compound & space group & method & remark & result \\
\hline
orthorhombic HfTiLiCuSn$_{4}$ & Pmm2 & PET-OMat-S (machine-learned potential) & - & formation enthalpy -0.22 eV per atom \\
tetragonal Sc$_{5}$Co$_{4}$Ga & P4/mmm & SevenNet-l3i5 (machine-learned potential) & without LO-TO splitting & highest optical phonon frequency at Γ 288 cm-1 \\